rock salt Al0.75Sc0.25N with Ge on 18.8% of the cation sites and compensating vacancies on 6.25% of the cation sites, stress-free, one quasi-random Al24Sc12Ge9N48 cell by DFT (LDA) (remark: the same calculation in HSE06 missed its lab check) -> calculated E_g (counting any defect levels) 1.59 eV
bare Ru(0001), reaction Ru(EtCp)(NC4H4) → Ru(EtCp)* + NC4H4* (Ru(EtCp)(NC4H4) = (ethylcyclopentadienyl)(pyrrolyl)ruthenium) at a full inhibitor layer of butanethiol (bound by BuSH → C4H9S* + ½ H2; 5.7 per nm²), 1.57 nm² cell, gas at 10 Pa by transition-state theory on optB88-vdW//r2SCAN+rVV10 (remark: not checked against measurements; from a constrained structure, not a true saddle; the inhibitors move aside, over an unknown barrier; with estimated vibrations) -> log10 of the rate constant from the adsorbed state in s⁻¹ at 250 °C -45.6
NiSi2 (Fm-3m, cubic), freestanding 0.62 nm thick membrane with (111) surface orientation, made, 6 atomic layers, both faces Si-terminated and cut 0.78 Å above the next Ni layer, with 8 F atoms/nm² adsorbed in an ordered layer on the top face by DFT-r2SCAN (remark: not checked against measurements) -> energy of adsorption per fluorine atom from 1/2 F2, negative when bound, neglecting zero-point vibrations -4.15 eV
thermal ALD of IrAl on Al/Ir-terminated IrAl(110) from Ir(EtCp)(cod), then Al(CH3CH(CH2)CH3)3, doses: 10 Pa for 2 s then 100 Pa for 10 s, with 5 s purges, cod: 1,5-cyclooctadiene by a mean-field microkinetic model on rev-vdW-DF2 (worse than guessing on published processes) (remark: this model missed its lab check; the model has no sink for the precursor's carbon, so any that stays limits growth; no growth of IrAl, with solid C favoured; that may be false, as this functional puts deposition too far uphill; not yet steady) -> net growth per cycle (GPC) of Al at 300 °C 0.055 atoms/nm², net growth per cycle (GPC) of Ir at 300 °C 0.00 atoms/nm², net growth per cycle (GPC) of Al at 400 °C 0.0076 atoms/nm², net growth per cycle (GPC) of Ir at 400 °C 0.00 atoms/nm²